Computed values

r2SCAN+rVV10 predicts that trigonal Ti2Ni3Cu(11-20) [P-3m1] (thickness t = 8.3 Å) has an electron work function of 4.3 eV.
mBEEF predicts that a (100)-cut slab of ZrAgAl (t ≈ 11 Å, outermost Ag atoms replaced with Pd) has an electron work function of 3.8 eV.
AM05 gives tetragonal SrLa2(1 1 0) [I4/mmm] (thickness t = 13.2 Å) an electron work function of 1.6 eV.
r2SCAN predicts that the (11-20) surface of IrAg2CuAl4 [P3m1] (8.4 Å film) (remark: doubtful: the cells may differ in a second way, such as a distortion that only some of them made, so their differences needn't come from the stated change) has an electron work function of 4.5 eV.
WC predicts that a (110)-cut slab of ordered NbW0.5Mo0.5 (t ≈ 9 Å, outermost Mo atoms replaced with Ta) has an electron work function of 4.9 eV.
LDA predicts that a (110)-cut slab of ZrCu2In (thickness: approx. 9 Å) (remark: doubtful) has an electron work function of 4.4 eV.
PBEsol predicts that a (100)-cut slab of BaMgGa3 (t ≈ 14 Å, outermost Ga atoms replaced with Sn) has an electron work function of 3.7 eV.
PBEsol predicts that tetragonal Gd2Pd2In(1 0 0) [P4/mbm] (thickness t = 3.8 Å) has an electron work function of 3.0 eV.
PBEsol predicts that tetragonal WVO4(0 0 1) [P-421m] (thickness t = 11.1 Å) (remark: doubtful: the cell isn't fully relaxed) has an electron work function of 4.6 eV.
AM05 gives monoclinic RuCo2Ni2(1 0 0) [C2/m] (thickness t = 3.6 Å) an electron work function of 4.7 eV.
WC predicts that tetragonal VNbO4(0 0 1) [I41/a] (thickness t = 5.1 Å) has an electron work function of 4.6 eV.
HSE06 predicts that orthorhombic Sr2Rh3Sb4(0 0 1) [Fmmm] (thickness t = 19.9 Å) has an electron work function of 3.6 eV.
HSE06 predicts that hexagonal Ta4GaAlC2(11-20) [P-6m2] (thickness t = 7.7 Å) has an electron work function of 3.8 eV.
WC gives hexagonal HfPo(11-20) [P63/mmc] (thickness t = 9.3 Å) an electron work function of 3.6 eV.
r2SCAN gives cubic CaYAuAg(1 1 0) [F-43m] (thickness t = 10.1 Å) an electron work function of 3.0 eV.
r2SCAN+D3(BJ)-ATM gives orthorhombic CaNbBi2O8(0 1 0) [Cmmm] (thickness t = 3.6 Å) an electron work function of 5.6 eV.